Simulation summary

Formula & Symmetry & Case & Method & Result \\
\hline
V6 W1 & R$\bar{3}$, No. 148 & - & r²SCAN & density of states N(E) averaged over approximately E$_{F}$ ± 0.2 eV 1.425 states/eV per atom \\
Cd2 Ge1 P3 Sb1 Si1 & P1, No. 1 & in the Cd$_{2}$SiGeP$_{3}$As lattice & TPSSh & computed smallest valence-to-conduction band gap at the same k-point 1.281 eV \\